Relaxed structures from a DFT study of the reaction GeCl2(g) → GeCl2* (addition to dangling bonds; the Ge atom bridges the two sites) at the two atoms of one dimer (bare Ge and bare Ge) on otherwise Cl-covered Ge(001)-2×1

They can include metastable forms and reference structures, such as a clean host or a free molecule. Learned potentials proposed many of the starting structures, and made any amorphous part.

A slab (Cl16Ge113H32), relaxed in r2SCAN+rVV10 with the first 64 atoms held:
161
Lattice="16.001 0 0 0 16.001 0 0 0 27.5" pbc="T T F"
H 2 0.829 6
H 6 0.829 6
H 10.001 0.829 6
H 14.001 0.829 6
H 2 3.171 6
H 6 3.171 6
H 10.001 3.171 6
H 14.001 3.171 6
H 2 4.829 6
H 6 4.829 6
H 10.001 4.829 6
H 14.001 4.829 6
H 2 7.171 6
H 6 7.171 6
H 10.001 7.171 6
H 14.001 7.171 6
H 2 8.83 6
H 6 8.83 6
H 10.001 8.83 6
H 14.001 8.83 6
H 2 11.172 6
H 6 11.172 6
H 10.001 11.172 6
H 14.001 11.172 6
H 2 12.83 6
H 6 12.83 6
H 10.001 12.83 6
H 14.001 12.83 6
H 2 15.172 6
H 6 15.172 6
H 10.001 15.172 6
H 14.001 15.172 6
Ge 2 2 7
Ge 6 2 7
Ge 10.001 2 7
Ge 14.001 2 7
Ge 2 6 7
Ge 6 6 7
Ge 10.001 6 7
Ge 14.001 6 7
Ge 2 10.001 7
Ge 6 10.001 7
Ge 10.001 10.001 7
Ge 14.001 10.001 7
Ge 2 14.001 7
Ge 6 14.001 7
Ge 10.001 14.001 7
Ge 14.001 14.001 7
Ge 0 2 8.414
Ge 4 2 8.414
Ge 8.001 2 8.414
Ge 12.001 2 8.414
Ge 0 6 8.414
Ge 4 6 8.414
Ge 8.001 6 8.414
Ge 12.001 6 8.414
Ge 0 10.001 8.414
Ge 4 10.001 8.414
Ge 8.001 10.001 8.414
Ge 12.001 10.001 8.414
Ge 0 14.001 8.414
Ge 4 14.001 8.414
Ge 8.001 14.001 8.414
Ge 12.001 14.001 8.414
Ge 4.033 0 9.823
Ge 7.975 0 9.823
Ge 12.034 0 9.812
Ge 15.981 0 9.813
Ge 4.032 4.002 9.826
Ge 7.969 4.005 9.832
Ge 12.022 3.998 9.814
Ge 15.972 4.003 9.825
Ge 4.031 8 9.831
Ge 7.966 8.001 9.826
Ge 12.021 8 9.821
Ge 15.98 8.001 9.82
Ge 4.032 11.999 9.826
Ge 7.97 11.996 9.833
Ge 12.023 12.003 9.814
Ge 15.973 11.998 9.825
Ge 10.01 0 11.145
Ge 2.003 0 11.154
Ge 2.005 4.002 11.16
Ge 10.002 4 11.163
Ge 2.006 8.001 11.169
Ge 9.987 8 11.163
Ge 2.006 11.999 11.161
Ge 10.003 12 11.163
Ge 6.004 0 11.316
Ge 14.01 0 11.286
Ge 5.997 4.014 11.334
Ge 13.987 3.998 11.295
Ge 6 8.001 11.334
Ge 14.004 8 11.288
Ge 5.997 11.987 11.334
Ge 13.987 12.003 11.295
Ge 2.001 1.999 12.53
Ge 10.018 1.992 12.523
Ge 2.012 5.998 12.547
Ge 10.032 6.002 12.544
Ge 2.012 10.004 12.548
Ge 10.032 9.998 12.544
Ge 2.001 14.003 12.53
Ge 10.018 14.009 12.523
Ge 14.004 1.99 12.738
Ge 13.945 5.998 12.73
Ge 13.945 10.002 12.73
Ge 14.004 14.011 12.737
Ge 6.006 2.004 12.775
Ge 5.987 6.017 12.822
Ge 5.987 9.984 12.822
Ge 6.006 13.997 12.775
Ge 0.038 5.972 14.003
Ge 0.038 10.029 14.004
Ge 0.08 1.993 14.061
Ge 3.906 1.999 14.079
Ge 8.112 1.997 14.066
Ge 11.934 1.996 14.063
Ge 8.116 5.976 14.109
Ge 11.91 6.164 14.116
Ge 11.911 9.836 14.116
Ge 8.117 10.024 14.108
Ge 0.08 14.008 14.061
Ge 3.906 14.004 14.079
Ge 8.112 14.003 14.066
Ge 11.934 14.005 14.063
Ge 3.883 6.018 14.166
Ge 3.884 9.984 14.167
Ge 11.369 4.057 15.247
Ge 0.561 8 15.227
Ge 9.072 8.001 15.181
Ge 11.369 11.944 15.247
Ge 0.731 0 15.325
Ge 3.251 0.001 15.335
Ge 8.755 0 15.329
Ge 11.279 0 15.333
Ge 0.693 4.005 15.308
Ge 3.21 3.978 15.345
Ge 8.859 3.96 15.325
Ge 0.693 11.996 15.309
Ge 3.21 12.025 15.345
Ge 8.859 12.04 15.324
Ge 3.058 8.001 15.393
Ge 11.585 8.001 15.837
Ge 7.367 8.003 16.937
Cl 15.626 8 17.173
Cl 7.983 -0.001 17.337
Cl 15.988 -0.001 17.344
Cl 15.956 4.019 17.329
Cl 12.08 4.054 17.289
Cl 12.081 11.949 17.288
Cl 15.956 11.982 17.329
Cl 3.988 0.001 17.356
Cl 12.01 0.001 17.355
Cl 8.333 3.75 17.409
Cl 3.851 3.872 17.403
Cl 6.172 6.314 17.419
Cl 6.164 9.692 17.397
Cl 3.85 12.131 17.404
Cl 8.333 12.246 17.409
Cl 3.258 7.998 17.543

A slab (Cl16Ge113H32), relaxed in r2SCAN+rVV10 with the first 64 atoms held:
161
Lattice="16.001 0 0 0 16.001 0 0 0 27.5" pbc="T T F"
H 2 0.829 6
H 6 0.829 6
H 10.001 0.829 6
H 14.001 0.829 6
H 2 3.171 6
H 6 3.171 6
H 10.001 3.171 6
H 14.001 3.171 6
H 2 4.829 6
H 6 4.829 6
H 10.001 4.829 6
H 14.001 4.829 6
H 2 7.171 6
H 6 7.171 6
H 10.001 7.171 6
H 14.001 7.171 6
H 2 8.83 6
H 6 8.83 6
H 10.001 8.83 6
H 14.001 8.83 6
H 2 11.172 6
H 6 11.172 6
H 10.001 11.172 6
H 14.001 11.172 6
H 2 12.83 6
H 6 12.83 6
H 10.001 12.83 6
H 14.001 12.83 6
H 2 15.172 6
H 6 15.172 6
H 10.001 15.172 6
H 14.001 15.172 6
Ge 2 2 7
Ge 6 2 7
Ge 10.001 2 7
Ge 14.001 2 7
Ge 2 6 7
Ge 6 6 7
Ge 10.001 6 7
Ge 14.001 6 7
Ge 2 10.001 7
Ge 6 10.001 7
Ge 10.001 10.001 7
Ge 14.001 10.001 7
Ge 2 14.001 7
Ge 6 14.001 7
Ge 10.001 14.001 7
Ge 14.001 14.001 7
Ge 0 2 8.414
Ge 4 2 8.414
Ge 8.001 2 8.414
Ge 12.001 2 8.414
Ge 0 6 8.414
Ge 4 6 8.414
Ge 8.001 6 8.414
Ge 12.001 6 8.414
Ge 0 10.001 8.414
Ge 4 10.001 8.414
Ge 8.001 10.001 8.414
Ge 12.001 10.001 8.414
Ge 0 14.001 8.414
Ge 4 14.001 8.414
Ge 8.001 14.001 8.414
Ge 12.001 14.001 8.414
Ge 4.029 0 9.826
Ge 7.974 0 9.827
Ge 15.972 0 9.82
Ge 4.033 4.003 9.83
Ge 7.975 4.003 9.832
Ge 12.009 4.003 9.833
Ge 15.963 4 9.822
Ge 4.025 7.997 9.819
Ge 7.976 8 9.817
Ge 12.04 7.994 9.814
Ge 15.973 8 9.817
Ge 4.031 12.002 9.822
Ge 7.979 12 9.824
Ge 12.036 12.008 9.813
Ge 15.974 12.001 9.821
Ge 12.02 15.999 9.83
Ge 10.009 7.982 11.136
Ge 1.998 0 11.158
Ge 9.992 0.002 11.182
Ge 1.995 3.995 11.15
Ge 9.984 4.021 11.198
Ge 1.998 7.997 11.153
Ge 2.004 11.999 11.155
Ge 10.014 12.008 11.15
Ge 6.005 0.005 11.318
Ge 14.001 0.003 11.307
Ge 6.01 4.011 11.331
Ge 13.987 4.004 11.308
Ge 5.999 7.99 11.297
Ge 14.01 7.995 11.302
Ge 6.006 11.997 11.311
Ge 14 11.998 11.303
Ge 1.995 1.999 12.533
Ge 1.987 5.993 12.523
Ge 2.008 9.998 12.528
Ge 10.086 9.986 12.479
Ge 1.996 13.998 12.531
Ge 9.996 2.006 12.56
Ge 9.999 6.036 12.584
Ge 9.997 13.989 12.558
Ge 5.995 9.981 12.749
Ge 13.976 10 12.748
Ge 6.005 2.004 12.783
Ge 13.994 2.002 12.761
Ge 6.009 6.024 12.798
Ge 13.949 5.998 12.762
Ge 5.994 13.996 12.771
Ge 14.002 14.001 12.755
Ge 0.055 5.985 14.04
Ge 8.148 9.937 13.952
Ge 0.072 10.01 14.038
Ge 0.082 2.002 14.074
Ge 3.904 2.003 14.077
Ge 8.089 2.02 14.116
Ge 11.917 2.02 14.094
Ge 3.892 6.001 14.074
Ge 11.897 6.169 14.125
Ge 11.925 9.815 14.101
Ge 3.911 9.985 14.09
Ge 0.087 13.998 14.076
Ge 3.903 14 14.077
Ge 8.07 14.008 14.12
Ge 11.924 13.998 14.083
Ge 8.088 6.061 14.168
Ge 8.84 11.921 15.166
Ge 0.734 0 15.328
Ge 3.253 0.002 15.329
Ge 11.286 0.005 15.344
Ge 0.726 4.008 15.324
Ge 3.248 4.002 15.33
Ge 11.315 4.079 15.289
Ge 0.669 7.997 15.277
Ge 3.178 7.985 15.316
Ge 9.029 8.079 15.304
Ge 11.365 11.919 15.25
Ge 0.734 11.989 15.324
Ge 3.259 11.994 15.326
Ge 8.762 0.009 15.361
Ge 8.789 4.03 15.352
Ge 11.58 8.009 15.823
Cl 4.001 3.994 17.347
Cl 15.993 4.012 17.346
Cl 12.019 4.07 17.333
Cl 15.886 8.003 17.286
Cl 8.099 11.398 17.31
Cl 11.945 11.94 17.332
Cl 4.038 11.978 17.34
Cl 15.995 11.981 17.345
Cl 4.005 15.992 17.347
Cl 15.997 15.995 17.35
Cl 8.09 4.076 17.398
Cl 3.743 7.927 17.39
Cl 8.037 15.938 17.391
Cl 12.013 15.99 17.37
Ge 8.374 8.95 17.59
Cl 6.67 8.678 18.838
Cl 10.03 9.036 18.944

A slab (Cl16Ge113H32), relaxed in r2SCAN+rVV10 with the first 64 atoms held:
161
Lattice="16.001 0 0 0 16.001 0 0 0 27.5" pbc="T T F"
H 2 0.829 6
H 6 0.829 6
H 10.001 0.829 6
H 14.001 0.829 6
H 2 3.171 6
H 6 3.171 6
H 10.001 3.171 6
H 14.001 3.171 6
H 2 4.829 6
H 6 4.829 6
H 10.001 4.829 6
H 14.001 4.829 6
H 2 7.171 6
H 6 7.171 6
H 10.001 7.171 6
H 14.001 7.171 6
H 2 8.83 6
H 6 8.83 6
H 10.001 8.83 6
H 14.001 8.83 6
H 2 11.172 6
H 6 11.172 6
H 10.001 11.172 6
H 14.001 11.172 6
H 2 12.83 6
H 6 12.83 6
H 10.001 12.83 6
H 14.001 12.83 6
H 2 15.172 6
H 6 15.172 6
H 10.001 15.172 6
H 14.001 15.172 6
Ge 2 2 7
Ge 6 2 7
Ge 10.001 2 7
Ge 14.001 2 7
Ge 2 6 7
Ge 6 6 7
Ge 10.001 6 7
Ge 14.001 6 7
Ge 2 10.001 7
Ge 6 10.001 7
Ge 10.001 10.001 7
Ge 14.001 10.001 7
Ge 2 14.001 7
Ge 6 14.001 7
Ge 10.001 14.001 7
Ge 14.001 14.001 7
Ge 0 2 8.414
Ge 4 2 8.414
Ge 8.001 2 8.414
Ge 12.001 2 8.414
Ge 0 6 8.414
Ge 4 6 8.414
Ge 8.001 6 8.414
Ge 12.001 6 8.414
Ge 0 10.001 8.414
Ge 4 10.001 8.414
Ge 8.001 10.001 8.414
Ge 12.001 10.001 8.414
Ge 0 14.001 8.414
Ge 4 14.001 8.414
Ge 8.001 14.001 8.414
Ge 12.001 14.001 8.414
Ge 4.029 0 9.826
Ge 7.974 0.001 9.827
Ge 12.021 0.002 9.83
Ge 15.972 0 9.82
Ge 4.031 3.999 9.822
Ge 7.979 4 9.824
Ge 12.037 3.992 9.812
Ge 15.974 4.001 9.821
Ge 4.025 8.004 9.819
Ge 7.976 8.002 9.816
Ge 12.04 8.006 9.814
Ge 15.973 8.002 9.816
Ge 4.033 11.998 9.83
Ge 7.975 11.999 9.832
Ge 12.01 11.998 9.833
Ge 15.963 12.001 9.822
Ge 10.015 3.992 11.148
Ge 10.008 8.019 11.136
Ge 1.998 0.001 11.159
Ge 2.004 4.002 11.156
Ge 1.998 8.005 11.153
Ge 1.995 12.007 11.15
Ge 9.985 11.979 11.198
Ge 9.991 15.997 11.182
Ge 6.006 4.005 11.311
Ge 14 4.002 11.302
Ge 5.999 8.012 11.296
Ge 14.011 8.005 11.302
Ge 6.01 11.99 11.331
Ge 13.987 11.996 11.307
Ge 6.005 15.997 11.318
Ge 14.002 15.998 11.307
Ge 1.997 2.003 12.532
Ge 2.009 6.004 12.528
Ge 10.086 6.012 12.476
Ge 1.988 10.009 12.523
Ge 1.995 14.002 12.533
Ge 9.999 2.012 12.557
Ge 9.999 9.964 12.584
Ge 9.997 13.994 12.56
Ge 5.994 6.021 12.749
Ge 13.976 6 12.747
Ge 5.994 2.006 12.771
Ge 14.005 1.999 12.754
Ge 6.008 9.978 12.798
Ge 13.949 10.002 12.761
Ge 6.005 13.997 12.782
Ge 13.994 13.999 12.76
Ge 0.072 5.99 14.036
Ge 8.148 6.063 13.951
Ge 0.054 10.016 14.038
Ge 0.088 2.003 14.077
Ge 3.903 2.002 14.078
Ge 8.072 1.989 14.119
Ge 11.927 2.001 14.083
Ge 3.911 6.018 14.092
Ge 11.924 6.186 14.098
Ge 11.896 9.829 14.125
Ge 3.892 10.001 14.074
Ge 0.083 14 14.075
Ge 3.905 14 14.077
Ge 8.089 13.98 14.115
Ge 11.918 13.978 14.094
Ge 8.089 9.937 14.167
Ge 8.844 4.079 15.162
Ge 11.367 4.083 15.247
Ge 0.734 -0.001 15.329
Ge 3.254 0 15.331
Ge 0.734 4.012 15.324
Ge 3.259 4.008 15.327
Ge 9.031 7.919 15.304
Ge 0.668 8.004 15.273
Ge 3.176 8.017 15.317
Ge 11.316 11.92 15.288
Ge 0.726 11.993 15.324
Ge 3.247 12.001 15.329
Ge 11.287 15.995 15.343
Ge 8.789 11.968 15.35
Ge 8.763 15.989 15.361
Ge 11.581 7.989 15.824
Cl 4.038 4.024 17.34
Cl 15.992 4.019 17.345
Cl 11.943 4.07 17.33
Cl 8.102 4.59 17.31
Cl 15.883 7.997 17.281
Cl 12.018 11.93 17.333
Cl 4.003 12.01 17.346
Cl 15.993 11.989 17.347
Cl -0.001 0.004 17.352
Cl 4.002 0.009 17.35
Cl 12.013 0.011 17.369
Cl 8.041 0.06 17.391
Cl 3.731 8.08 17.394
Cl 8.09 11.925 17.396
Ge 8.368 7.038 17.586
Cl 6.654 7.302 18.82
Cl 10.015 6.969 18.95
